First-principles data

formula & symmetry & system & method & a-axis phonon thermal conductivity κ$_{ph}$ [W/(m K)] & phonon thermal conductivity along b [W/(m K)] & lattice part of the thermal conductivity along c [W/(m K)] \\
\hline
AlLaTeO$_{6}$ & P-31c & at T = 600 K & r2SCAN & 4.3 & 4.3 & 3.2 \\